Calculated properties

At the HSE level, an orthorhombic O2PdRb2(010) slab (Cmc21) (thickness t = 22.3 Å) shows a calculated band gap of 1.10 eV. At the r²SCAN level, monoclinic Cd5Hg2MgSe8 (Cm) shows a calculated band gap of 0.58 eV. According to B1WC, InGa3Al4Sb8 (C2) has a calculated band gap of 1.03 eV. According to r²SCAN, RhPdZnGa (F-43m) has a calculated band gap of 0.00 eV. According to HSE, a tetragonal Ca2Cu4Mg(101) slab (I4/mcm) (thickness t = 15.0 Å) has a calculated band gap of 0.00 eV. According to GGA-PBEsol, an orthorhombic Hg2SeTe(100) slab (Pmn21) (thickness t = 9.0 Å) has a calculated band gap of 0.59 eV. According to HSE, a tetragonal CuOSSc(100) slab (P4/nmm) (thickness t = 14.4 Å) (remark: doubtful: the cells may differ in a second way, such as a distortion that only some of them made, so their differences needn't come from the stated change) has a calculated band gap of 2.67 eV. According to GGA-PBEsol, trigonal F2O6P2Zr (P-3m1) has a calculated band gap of 3.91 eV. At the GGA-PBEsol level, a monoclinic Ag2HgSe3SiTe(010) slab (Cm) (thickness t = 4.2 Å) shows a calculated band gap of 1.36 eV. According to GGA-PBEsol, rhombohedral AtPSr2 (R-3m) has a calculated band gap of 1.53 eV. In the lab, InSe (R3m) shows a band gap of 1.32 eV (rhombohedral, indirect). At the HSE06+D3 level, γ-indium monoselenide shows a calculated band gap of 1.22 eV. According to HSE, a tetragonal Au2BaCa2(100) slab (I4/mmm) (thickness t = 9.6 Å) has a calculated band gap of 0.00 eV. At the HSE level, the (010) surface of Pb2HgS3 (C2/m) (14.8 Å film) shows a calculated band gap of 1.41 eV. According to r²SCAN, a monoclinic Al5Ga4Zn(110) slab (P2/m) (thickness t = 4.1 Å) has a calculated band gap of 0.00 eV. According to r²SCAN, a thin film exposing the (100) face of Al8Cu (≈8-Å-thick layer, film plane {110} in the underlying cubic frame, outermost Al exchanged for Ti) has a calculated band gap of 0.00 eV. According to HSE, tetragonal F3Pb (I4/mmm) has a calculated band gap of 3.40 eV.